DFT results

Crystal; Symmetry; Functional; Result
Rb₂(H₃PO₄)(SeO₄); Pc; DFT (r2SCAN); "m_e* (DOS) 0.68 m_e; effective density of states in the conduction band at room temperature 1.4e+19 cm^-3; energy of the next conduction band above the lowest one 0.95 eV; effective mass of holes 11 m_e; hole density-of-states effective mass 9.5 m_e; effective density of states in the valence band at room temperature 7.3e+20 cm^-3"
C₁₃H₈CuF₃N₂Se; C2/m; DFT (r2SCAN); r2SCAN band gap before spin-orbit correction 0.88 eV